DFT results

PET-MAD-S 1.6 (machine-learned potential) gives YInGa2N4 in P2/m, #10 a bulk modulus B_0 of 195 GPa. HSE predicts that RuAs4 in P21/c, #14 has a computed E_gap of 0.71 eV. GGA-PBE gives Ru2IrCuAl4 in Pmmm, #47 (under biaxial strain of +2.25% in the (100) plane) a DOS within ~0.2 eV of E_F of 0.278 states/eV per atom, an elastic strain energy of 12.68 meV atom⁻¹ and a mean in-plane normal stress in the tension-positive convention of 6.873 GPa. GGA-PBE gives WC-type MoN in P-6m2 (remark: doubtful: it includes the strain energy of another functional's geometry) a relative total energy (P63mc phase taken as zero) of 97.26 meV atom⁻¹. r²SCAN gives InAlO3 in R3m, #160 an effective mass of electrons of 0.28 m_0. LDA gives ZnZrI6 in R3 an effective mass of electrons of 0.54 m_0. GLLB-SC predicts that AlGaHfMoO8 in Cm, #8 (under biaxial strain of -2.4% in the (010) plane) (remark: doubtful) has an effective mass of electrons of 2.25 m_0. HSE03 gives ordered Mg0.5Zn0.5HfO3 in R3, #146 a computed direct gap E_g,dir of 5.854 eV. HSE gives Sn2PtTe3S2Se in P3m1, #156 a computed E_gap of 0.00 eV. LDA predicts that WNbSe2Te2 in P3m1, #156 (under biaxial strain of +1.6% in the (0001) plane) (remark: doubtful) has a DOS within ~0.4 eV of E_F of 0.477 states/eV per atom. PET-MAD-S 1.6 (machine-learned potential) gives Sc5N4P in I4/m, #87 (under biaxial strain of +0.75% in the (001) plane) a volume per atom of 12.9 Å³ per atom. Measurements on GaSb (F-43m) find a band gap of 0.72 eV (cubic, 300 K). PBE0 gives zinc-blende gallium(III) antimonide a computed direct gap E_g,dir of 1.065 eV. GGA-PBEsol predicts that NbRuCoAl in P4mm has a lattice parameter a of 3.060 Å, a cell length c of 5.809 Å, a density ρ of 8.545 g/cm³, a mean nearest-neighbor separation of 2.583 Å, a min. Ru–1NN distance of 2.608 Å and a maximum first-shell bond length around ruthenium of 3.060 Å. GGA-PBEsol gives Ta2CrV2N5 in P3m1, #156 (+1% uniaxial strain parallel to [0001]) a lattice parameter a of 2.809 Å, a cell length c of 13.65 Å, a density ρ of 10.43 g/cm³, a mean nearest-neighbor separation of 2.094 Å, a min. N–1NN distance of 2.052 Å and a maximum first-shell bond length around nitrogen of 2.196 Å. LDA (VWN) gives Sr2N in R-3m a DOS within ~0.2 eV of E_F of 0.331 states/eV per atom and an average Fermi velocity of 4.561 10⁵ m/s. GGA-PBEsol gives Ga4PAs2Sb in Pmm2 (remark: without LO-TO splitting) a highest-frequency Γ mode without LO–TO splitting of 348 cm⁻¹. GGA-PBEsol predicts that AsNi2SbO6 in R3m, #160 (constrained to the AsMn2SbO6 lattice) (remark: doubtful) has a DOS within ~0.2 eV of E_F of 0.249 states/eV per atom and a spin polarisation of the electronic states near the Fermi level of -75.14 %. GGA-PBEsol predicts that ordered In0.5Ga0.5P0.5As0.5 in P3m1, #156 (under biaxial strain of +2.4% in the (0001) plane) has an elastic strain energy of 11.26 meV atom⁻¹ and a mean in-plane normal stress in the tension-positive convention of 3.061 GPa. PBE0 predicts that ordered Hf0.75Zr0.25O2 in Amm2, #38 has a computed direct gap E_g,dir of 6.859 eV. PBEsol+U predicts that ScCu2GaO4 in P-3m1, #164 (under biaxial strain of -3% in the (0001) plane) (remark: doubtful) has a directional harmonic mean hole mass ⟨1/m_h*⟩⁻¹ of 1.458 m_0. r2SCAN+D3(BJ)-ATM gives cesium hexafluorostannate(IV) in Fm-3m, #225 an effective mass of electrons of 0.69 m_0. HSE06@PBE predicts that ordered Sn0.5Si0.5O2 in Cc, #9 has a computed direct gap E_g,dir of 4.617 eV. LDA gives GeSi2 in Imma, #74 (P = 4.5 GPa) a volume per atom of 19.7 Å³ per atom. PW91 predicts that TiMoN in Imma, #74 (under uniaxial strain of +1% in the [010] direction, other dimensions fixed) has a DOS within ~0.2 eV of E_F of 0.611 states/eV per atom.